aqueous [Ga(C7H6N2)(H2O)5]³⁺ (octahedral, singlet, ligand bound by 1 ring N, protonated at ring N; ligand, in any protonation state: benzimidazole) was studied in ωB97M-V/SMD//B3LYP-D4 with no outer waters, where its E(HOMO) equals -9.303 eV, its LUMO level (possibly a diffuse orbital) equals 0.178 eV, its continuum solvation energy equals -1780.5 kJ mol⁻¹ and its dipole moment about the center of mass equals 20.06 D.

An O atom (bonded to 2 In and 2 Zn at 1.96 to 2.19 Å) in amorphous In-Zn oxide (In:Zn = 1:3) (defect-free, quenched sample 3) was studied in r2SCAN with semicore states (remark: such values missed their lab check; a learned potential made the glass), where its ¹⁷O NMR quadrupolar coupling parameter C_Q equals -1.95 MHz.

Within a collision-limit estimate on ωB97M(2)//PBE0-D3(BJ), the gas-phase reaction Se(NEt2)2 → Se(NEt2) + NEt2 (remark: not checked against measurements) is found to have a common logarithm of an upper bound on the high-pressure-limit rate constant in s⁻¹ at 200 °C of 0.7, a common logarithm of an upper bound on the high-pressure-limit rate constant in s⁻¹ at 300 °C of 4.1 and a common logarithm of an upper bound on the high-pressure-limit rate constant in s⁻¹ at 400 °C of 6.5.

Within harmonic transition-state theory on optB88-vdW//rev-vdW-DF2, the reaction BHF* → BF* + H* on Pt(111) (remark: the same calculation in rev-vdW-DF2 missed its lab check on barriers; the saddle is mainly another motion than the bond's breaking) is found to have a log10 of the forward rate constant in s⁻¹ at 200 °C of 11.5, a log10 of the forward rate constant in s⁻¹ at 300 °C of 11.6, a log10 of the forward rate constant in s⁻¹ at 400 °C of 11.7 and a log10(k_rev/s⁻¹) at 300 °C, per site at unit coverages of 1.1.

A Rh-for-Ge substitution in ordered Ge0.25Si0.75 (P-4m2, #115) (chemically ordered alloy) was studied in G0W0 from r2SCAN + r2SCAN relaxation energies (remark: less sure for a partly filled d or f shell; not converged with the cell's size; not checked against measurements), where its (+1/0) level relative to the valence band maximum equals 0.50 eV and its (0/-1) level relative to the valence band maximum equals 0.86 eV.

Within r2SCAN+rVV10//rev-vdW-DF2, the reaction SiF2I* → SiFI* + F* on Ru/Si-terminated CsCl-type RuSi(110) (remark: the same calculation in rev-vdW-DF2 missed its lab check) is found to have a barrier height from the adsorbed reactant to the transition state of 1.41 eV.

Within r2SCAN + T-matrix and Boltzmann transport, the Li interstitial in m-hafnium(IV) oxide (defects of charge +1 at 1×10²⁰ cm⁻³, 300 K, single-mode relaxation time approximation, no scattering by free electrons or holes) (remark: this method missed its lab check on dopants that give free carriers; the defect's scattering is probably a little low; the host's anharmonic force constants fit less well than usual) is found to have a phonon frequency at 50% thermal conductivity accumulation of 2.2 THz and a cutoff phonon mean free path for 50% accumulation of κ_lat of 42 nm.

P-toluidine adsorbed on clean Ru(0001) (1.01 nm² supercell, gas pressure 10 Pa) was studied in transition-state theory on r2SCAN+rVV10, where its lg θeq for molecular adsorption at 250 °C, with no reactions considered equals 0.0.

rutile TiO2 ((111) film clamped to the lattice of MoO2, space group C2/c, the ideal rutile cell's axes a ≤ b) was studied in DFT-LDA (remark: the same calculation in r2SCAN+rVV10 missed its lab check; r2SCAN+rVV10 missed a lab check of how strain shifts anatase's soft mode; undoped rutile TiO2 comes out much too soft), where its ω_soft (E ∥ a) equals 128 cm⁻¹, its b-axis soft-mode frequency equals 128 cm⁻¹, its frequency of the c-polarised soft phonon equals 86 cm⁻¹, its ratio of the soft-mode dielectric strength to the ionic permittivity along a equals 0.18, its soft-mode dielectric strength normalised to the sum over all polar phonons (E ∥ b) equals 0.18 and its fraction of the c-axis ionic permittivity due to the soft mode equals 0.18.

a Si dangling bond (backed by three Si) near the interface of HfO2/SiO2 on Si(001) (model 2) (at a depth of 0.8 Å in Si, measured from interface 1 between its upper (001) face and SiO2) was studied in HSE06 hybrid DFT (remark: one site in one model; this method failed its lab check), where its effective correlation energy U_eff at charge state 0 equals 0.76 eV.

A Zn atom (bonded to 4 O at 1.91 to 2.02 Å) in amorphous indium gallium zinc oxide with an atomic ratio of In:Ga:Zn = 2:1:3 (non-defective cell, melt-quench realization 2) was studied in HSE06 on r2SCAN geometries (remark: such values missed their lab check; a learned potential made the glass; the sign means little, as η is near 1), where its ⁶⁷Zn C_Q equals -13.3 MHz.

Zn on Ga's site next to interstitial H in beta-Ga2O3 (C2/m) (charge 0, on the Ga site with 4 O at 1.84 to 1.87 Å, atom: O with 2 Ga at 1.81 to 1.88 Å and 1 Zn at 1.91 Å, 1.9 Å from the defect) was studied in PBEsol ΔSCF on r2SCAN geometries (remark: such values missed their lab check), where its O 1s BE shift referenced to the same crystallographic site in the pristine host equals -0.64 eV and its O 1s core-level shift with respect to the site-averaged pristine bulk value equals -0.53 eV.

the first intermediate in the aqueous cleavage of the Ge-O bond of Ge(OH)2F-OSiH3 (a cluster model of SiGe's oxide) by HF2⁻ (3 further explicit waters, etchant at 1 mol/L, associative path; at this point: adduct) was studied in B3LYP-D4/C-PCM, where its Ge–O distance to the leaving group equals 1.787 Å.

gaseous [LuMe3]2 was studied in PBE0-D3(BJ), where its shortest Lu-C distance, centre to ligand equals 2.298 Å, its maximum Lu-C distance between the central atom and its ligands equals 2.473 Å, its q_IAO of the central Lu equals 1.29 e, its q(Lu) of the central atom from Bader analysis equals 2.00 e and its intramolecular distance between the two central atoms equals 3.264 Å.

A Ni atom (bonded to 4 C, and to Al and 2 Ru of the surface) of intact adsorbed NiCp2 on bare RuAl(110) (coverage 1.00 per nm²) was studied in RPBE ΔSCF on r2SCAN+rVV10 geometries (remark: its lab check passed, but had no case like this; partly dissociated, with a bond stretched by over 18%; its calibration, in a metal, may not carry over; less sure for a transition metal in a compound), where its Ni 2p3/2 BE (vs. EF, one-point calibration to experiment) equals 852.42 eV.

gaseous CF3NF2 (name: pentafluoromethylamine) was studied in CCSD(T)//ωB97X-D3(BJ), where its vertical ionization energy equals 12.65 eV and its adiabatic ionisation energy equals 11.44 eV.

Within B2GP-PLYP-D3(BJ)//ωB97X-D3(BJ), the reaction SiF2(NiPr2)(g) → SiF2(g) + NiPr2(g) (remark: not checked against measurements) is found to have a BDE(0 K) of 2.06 eV.

wurtzite AlN doped with B (8.33% of all cation sites), with the dopants restricted to alternating c-planes (fully relaxed Al44B4N48 supercell) was studied in r2SCAN+rVV10, where its average Bader charge per Al atom equals 2.50 e, its average Bader charge per B atom equals 2.19 e and its average Bader charge per N atom equals -2.47 e.

Within r2SCAN+rVV10, atomic N adsorbed on hydroxylated α-Al2O3(0001), with 15.3 bridging OH per nm² (coverage 0.73 per nm²) (remark: at best metastable, as a reacted form is lower in r2SCAN+rVV10) is found to have a nearest nonbonded approach of adsorbate N to surface O of 2.96 Å.

a 4-atom Mo cluster on monolayer MoS2 (unreacted with the surface) was studied in HSE06+D3(BJ)//r2SCAN+rVV10 (remark: the same calculation in r2SCAN+rVV10 missed its lab check; rests on an intact structure that is metastable against reacting with the surface; the flat form isn't level), where its energy of the heaped or upright form less the flat-lying form equals -0.16 eV.

Within scalar-relativistic MP2, an isolated system of one neutral gallium atom and one neutral yttrium atom (lowest-energy spin-unrestricted solution found) (remark: unlike r2SCAN's) is found to have a net number of unpaired electrons at 0.9 Å of 0.00.

The reaction CH3(g) + H* → CH4(g) (abstraction by a radical) at a surface C atom on H-covered diamond(001)-2×1 (1.01 nm² cell) was studied in ωB97M-V//r2SCAN+rVV10 with a CCSD(T) cluster correction (remark: not checked against measurements), where its adsorption energy before reaction (negative if bound) equals -0.13 eV, its energy of the separated products relative to the separated reactants equals -0.01 eV, its reaction energy excluding product desorption (separated reactants to adsorbed products) equals -0.17 eV and its desorption energy of the gas-phase product equals 0.16 eV.

Within r2SCAN-D4//ωB97X-D3(BJ), a gas-phase ligand-exchange intermediate (reactants IrF6 + SiCl4, products IrClF5 + SiCl3F) (quartet, whose only reacting bonds are the old Ir-F and the new Si-F) (remark: not checked against measurements; strong spin-orbit coupling is left out) is found to have a ΔH(298 K) relative to separated reactants of 105.6 kJ mol⁻¹.

Ar trapped at a vacancy of Sc in Al3Sc (Pm-3m) was studied in RPBE on rescaled r2SCAN geometries (remark: not checked against measurements; the small cell strains the interstitial, raising its energy), where its log10 of the vacancy-to-host-atom ratio at which half of the argon is trapped at 100 °C equals -49.5, its log10 of the vacancy-to-host-atom ratio at which half of the argon is trapped at 400 °C equals -27.1 and its log10 of the vacancy-to-host-atom ratio at which half of the argon is trapped at 800 °C equals -16.7.

Within r2SCAN+rVV10, a free-standing (110) film of 10 cation layers cut from zinc blende (F-43m) AlN (indexed with a = 4.4 Å, b = 4.4 Å, c = 4.4 Å, (2×2) slab, each surface with 5 adsorbed H2O per 54 Å²) (remark: not checked against measurements; sensitive to the arrangement of H; the k-mesh can miss a band edge) is found to have an average bulk-based EA of the two surfaces of 2.74 eV.

the gas-phase dissociation Zn(dmae)2⁻ → Zn(dmae)⁻ (rearranged) + dmae (dmae: 2-dimethylaminoethoxo) was studied in ωB97M-V//ωB97X-D3(BJ) (remark: not checked against measurements; the ion is at best metastable; a dipole-bound anion wouldn't show in this basis), where its 0 K dissociation energy equals 2.49 eV.

An In atom (neighbours O at 2.04, 2.11, 2.15, 2.17, 2.24 and 2.25 Å; nearest metal Zn at 2.91 Å; 3.69 Å from the defect) at interstitial H (charge 0; as H on metal; nearest metals Zn at 1.7 Å, In at 1.9 Å, In at 3.4 Å, In at 3.5 Å and Zn at 3.6 Å) in amorphous indium gallium zinc oxide with an atomic ratio of In:Ga:Zn = 3:1:1 was studied in HSE06 on r2SCAN geometries (remark: a learned potential made the glass; the structure isn't a minimum in HSE06; this form is never the stable one in HSE06), where its atomic s spin population ρs in the PAW sphere equals -0.002 electrons, its spin-up minus spin-down p occupancy of the atom's PAW sphere equals -0.003 electrons and its d-orbital spin population in the atom's PAW sphere equals 0.001 electrons.

Ti(CH3)* + H* → Ti* + CH4* on Al3Ti (110), Al-terminated surface was studied in harmonic transition-state theory on rev-vdW-DF2 (remark: this method missed its lab check on barriers; the saddle is only one stage's, and another may be higher; DFT didn't follow the whole path), where its common logarithm of the rate constant of the forward reaction in s⁻¹ per site, at 200 °C and unit coverages equals 9.1, its common logarithm of the rate constant of the forward reaction in s⁻¹ per site, at 300 °C and unit coverages equals 9.9, its common logarithm of the rate constant of the forward reaction in s⁻¹ per site, at 400 °C and unit coverages equals 10.5 and its log10(k_rev/s⁻¹) at 300 °C, per site at unit coverages equals 9.0.

Within r2SCAN meta-GGA, interfacial Si in the Ir(111)/N-TiN(111) coincidence interface (N-terminated TiN) (most stable site, solute coverage 1 atom per 1.02 nm², 16:13 coincidence cell, 13.9° rotation, TiN strained 0.8% and 0.8%) (remark: an idealized interface, with no sites tried inside the TiN) is found to have a closest Si-N separation at the solute atom of 1.76 Å, a closest Si-Ir separation at the solute atom of 2.37 Å, a net Bader charge of the Si solute of 1.99 e and a V_Vor(Si solute) of 14.7 Å^3.

A Si atom (bonded to 4 O at 1.58 to 1.74 Å; 2.3 Å from the defect's centre; 3.3 Å into the amorphous SiO2 from the interface) at interstitial H (charge +1; 4.3 Å into the amorphous SiO2 from the interface) in a stack of SiO2/Si(110) stack was studied in HSE06 ΔSCF (remark: atoms' shifts narrowly missed their lab check; one small model of the interface; the frozen core made Si's shifts 12% too large in test molecules), where its ΔEB(Si 2p) relative to the same atom in the defect-free system equals 1.59 eV.

Within HISS, As on Ga's site near the interface of Al2O3 on As-terminated In0.5Ga0.5As(001) (8.4 Å into the In0.5Ga0.5As from interface 2, the lower As-terminated (001) face of In0.5Ga0.5As against Al2O3, at a site bonded to 4 As) (remark: one site in one model; the same calculation in HSE06 missed its lab check) is found to have an ε(+2/+1) − E_VBM, In0.5Ga0.5As of 0.34 eV and an ε(+1/0) − E_VBM, In0.5Ga0.5As of 0.64 eV.

Within LDA on PBEsol geometries, randomly distributed substitutional H on C sites in TaC (tantalum(IV) carbide) (Fm-3m, #225) (12.0 defects per 100 lattice sites, i.e. 24% of the C sublattice) is found to have a density of states at the Fermi level of 0.27 states/(eV atom).